Computed values

1. orthorhombic Sc5Sb4Se (No. 71), (010) slab, 8.6 Å thick: r²SCAN ⟨dNN⟩ 2.832 Å, film thickness (nucleus to nucleus) 6.176 Å, min. internuclear distance 2.677 Å
2. monoclinic HfIn2Cl2Br4 (No. 12), (001) slab, 6.0 Å thick: HSE ⟨dNN⟩ 2.694 Å, film thickness (nucleus to nucleus) 3.688 Å, min. internuclear distance 2.408 Å
3. Ni5Al (Pmmn), (001) surface, 9.9 Å film: r²SCAN ⟨dNN⟩ 2.400 Å, film thickness (nucleus to nucleus) 8.479 Å, min. internuclear distance 2.338 Å
4. CeTi2O6 (P-31m), (11-20) surface, 5.1 Å film: HSE ⟨dNN⟩ 1.859 Å, film thickness (nucleus to nucleus) 4.021 Å, min. internuclear distance 1.796 Å